DFT results

Compound	Space group	System	Functional	Remark	Result	measured
Al₃P₂As	P3m1	-	PET-OMAD-S (machine-learned potential)	-	polycrystalline shear modulus in the Voigt-Reuss-Hill approximation 39.05 GPa; Hill-averaged Young's modulus 100.4 GPa; c11 135.5 GPa; c12 58.17 GPa; c13 40.54 GPa; c33 154.2 GPa	-
Fe₄CoPd₂Ni	R3m	-	MACE-MPA-0 (machine-learned potential)	without LO-TO splitting	ω_max(Γ) 227 1/cm	-
nickel	Fm3̄m	+0.8% isotropic strain within the (111) plane	EAM (force field)	-	E(ε) − E(0) 1.634 meV atom⁻¹; mean in-plane normal stress in the tension-positive convention 2.931 GPa	-
WMoP₂F₂	P6̄m2	-	PBE+D3(BJ)	-	density 7.197 g cm⁻³; nearest-neighbor distance averaged over all atoms 2.404 angstrom; a-axis lattice constant 2.805 angstrom; c lattice constant 12.86 angstrom; F-site bond length averaged over the 3 nearest neighbours 2.298 angstrom	-
Pb2BiTaO6	Amm2	-	PBE	-	harmonic mean of the directional hole effective masses 0.579 mₑ	-
Ba4InNbO8	C2/m	-	PBE	-	volume per atom 17 A^3/atom	-
germanium dioxide	R32	-	LDA	-	c33 165.4 GPa; c44 28.23 GPa; ν (Hill average) 0.310; longitudinal wave velocity of the polycrystalline aggregate 4.878 km s⁻¹; polycrystalline transverse sound velocity 2.559 km s⁻¹; Debye characteristic temperature from elastic data 325.2 K	GeO2 (amorphous): Poisson's ratio = 0.21, longitudinal speed of sound = 3.61 km/s (290 K); GeO2 (rutile, P42/mnm): transverse speed of sound = 4.9 km/s (298 K); GeO2 (tetragonal, P42/mnm): Debye temperature = 870 K
W2MoO9	Cmmm	+2.4% uniaxial strain along [010], other dimensions held	PBEsol	-	E(ε) − E(0) 9.292 meV atom⁻¹; tension-positive uniaxial stress 8.530 GPa	-
Ni3Ag3In2	Pm	-	PBE	-	formation energy per atom 0.1 eV/atom	-
Li₂N₂S₃O₃	C2	under uniaxial strain of -1% in the [100] direction	r²SCAN	-	theoretical smallest direct gap 1.256 eV	-
scandium tantalate	P1̄	[100] axis strained by +1.5%, remaining dimensions unchanged	PBEsol	without LO-TO splitting	ω_max(Γ) 779 1/cm	-
molybdenum disulfide	-	sheet, in-plane εxx = εyy = -0.8%	HSE06@PBE	-	ionization potential 6.0 eV	-
MgAl₃	Cmmm	+1.5% isotropic strain within the (001) plane	MACE-MPA-0 (machine-learned potential)	-	E(ε) − E(0) 2.790 meV atom⁻¹; mean in-plane normal stress in the tension-positive convention 1.641 GPa	-
TaZrC₂	R3̄m	-	PET-OMat-S (machine-learned potential)	without LO-TO splitting	ω_max(Γ) 675 1/cm	-
Ba2TiPbO6	P4/mmm	-	r²SCAN	doubtful: it includes the strain energy of another functional's geometry	formation energy per atom -2.6 eV/atom	-
HfW₂TiO₈	P2/m	+2.4% isotropic strain within the (001) plane	r²SCAN	-	electronic density of states near the Fermi level (within about 0.4 eV) 0.571 states/eV per atom; E(ε) − E(0) 10.46 meV atom⁻¹; mean in-plane normal stress in the tension-positive convention 5.982 GPa	-